Simulation summary

We ran r²SCAN on a (111)-oriented COs₂SiW₃ surface (Fd3̄m, cubic) (slab: large) and found that its nitrogen adsorption energy calculated with the r²SCAN functional is -2.02 eV, its oxygen adsorption energy calculated with the r²SCAN functional is -1.82 eV and its r2SCAN-calculated ΔΔE_ads(N − O) is -0.20 eV. When AlIn₄Nb₂ (P4/mbm, tetragonal) (slab: large) is calculated with r²SCAN (remark: −1.60 eV on another face), the nitrogen adsorption energy calculated with the r²SCAN functional is -1.92 eV. We ran r²SCAN on the (100) surface of Tc3Si (C2/m) (slab: large) and found that its nitrogen adsorption energy calculated with the r²SCAN functional is -1.57 eV, its oxygen adsorption energy calculated with the r²SCAN functional is -1.19 eV and its r2SCAN-calculated ΔΔE_ads(N − O) is -0.38 eV. When a (102)-oriented FeIr₂Re surface (P4/mmm, tetragonal) (slab: large) is calculated with r²SCAN, the nitrogen adsorption energy calculated with the r²SCAN functional is -0.66 eV, the oxygen adsorption energy calculated with the r²SCAN functional is -0.67 eV and the r2SCAN-calculated ΔΔE_ads(N − O) is 0.01 eV. We ran r²SCAN on a (001)-oriented SiTe₄Y₄ surface (I4/m, tetragonal) (slab: large) and found that its nitrogen adsorption energy calculated with the r²SCAN functional is -1.01 eV. We ran r²SCAN on the (110) surface of LiPr2Ni2 (P4/mbm) and found that its nitrogen adsorption energy calculated with the r²SCAN functional is -1.53 eV. We ran r²SCAN on a (001)-oriented PTc₃ surface (C2/m, monoclinic) (slab: large) and found that its nitrogen adsorption energy calculated with the r²SCAN functional is -0.71 eV, its oxygen adsorption energy calculated with the r²SCAN functional is -0.50 eV and its r2SCAN-calculated ΔΔE_ads(N − O) is -0.21 eV. When the (112̄0) surface of vanadium(II) sulfide (VS) (P6₃/mmc, hexagonal) is calculated with r²SCAN, the nitrogen adsorption energy calculated with the r²SCAN functional is -0.08 eV. We ran r²SCAN on the (110) surface of YRu4Ge2 (P42/mnm) and found that its nitrogen adsorption energy calculated with the r²SCAN functional is -0.69 eV. When Ni4B3 (C2/c) (slab: large) is calculated with r²SCAN, the nitrogen adsorption energy calculated with the r²SCAN functional is -0.68 eV. When Cu₂Ni₃Sc (R3m, rhombohedral) (slab: large) is calculated with r²SCAN (remark: −0.27 eV on another face), the nitrogen adsorption energy calculated with the r²SCAN functional is -0.97 eV. When the (001) surface of triiron aluminide (Fe₃Al) (P4/mmm, tetragonal) (slab: large) is calculated with r²SCAN, the nitrogen adsorption energy calculated with the r²SCAN functional is -1.19 eV, the oxygen adsorption energy calculated with the r²SCAN functional is -1.34 eV and the r2SCAN-calculated ΔΔE_ads(N − O) is 0.14 eV.